First-principles data

Al$_{4}$Co$_{2}$Rh in R$\bar{3}$m, (10$\bar{1}$1) face, 10.4 Å film by r2SCAN => surface energy 1.95 J/m²
rock-salt potassium bromide in Fm$\bar{3}$m, (001) face, 16.4 Å film by PET-OMat-S (machine-learned potential) => surface energy 0.10 J/m²
Y5PtSe4 in I4/mmm, (100) surface, 4.0 Å film by PET-OMat-S (machine-learned potential) => surface energy 0.90 J/m²
Sn$_{2}$MgSb$_{2}$ in Cmc2$_{1}$, (110) face, 9.1 Å film by LDA (remark: doubtful: it includes the strain energy of another functional's geometry) => surface energy 0.61 J/m²
InZnCa in P$\bar{6}$2m, (10$\bar{1}$0) face, 18.8 Å film by r2SCAN => surface energy 0.78 J/m²
InRh$_{2}$Mg in Fm$\bar{3}$m, (110) face, 4.4 Å film by PBEsol => surface energy 1.67 J/m²
NbTa$_{4}$Ge$_{3}$ in I4/mcm, (100) face, 10.1 Å film by PBEsol => surface energy 2.71 J/m²
AgPtY in Cmcm, (010) face, 9.5 Å film by rev-vdW-DF2 (remark: doubtful: it includes the strain energy of another functional's geometry) => surface energy 1.69 J/m²
NbIr2Cu in I4/mmm, (100) surface, 5.9 Å film by PET-OMAD-S (machine-learned potential) => surface energy 2.87 J/m²
Ga$_{3}$PdIr$_{2}$ in P4/mmm, (101) face, 14.0 Å film by r2SCAN => surface energy 1.76 J/m²
D03 Fe$_{3}$Ge, (110) face, 6.0 Å film by PET-OMat-S (machine-learned potential) => surface energy 1.77 J/m²
Al$_{3}$Ga$_{2}$O$_{8}$ in C2/m, (100) face, 4.5 Å film by r2SCAN+D3(BJ) => surface energy 1.44 J/m²
Al$_{4}$GaP$_{2}$As$_{3}$ in I$\bar{4}$m2, (100) face, 4.0 Å film by PET-MAD-S 1.6 (machine-learned potential) => surface energy 0.69 J/m²
AlCuTi in P$\bar{6}$m2, (11$\bar{2}$0) face, 4.2 Å film by HSEsol (remark: doubtful: it includes the strain energy of another functional's geometry) => surface energy 2.00 J/m²
Ag2Cu7 in I4/mmm, (110) surface, 7.7 Å film by MACE-MPA-0 (machine-learned potential) => surface energy 1.12 J/m²
Au$_{6}$La$_{5}$Ca in Immm, (001) face, 15.7 Å film by optB88-vdW (remark: doubtful: it includes the strain energy of another functional's geometry) => surface energy 1.02 J/m²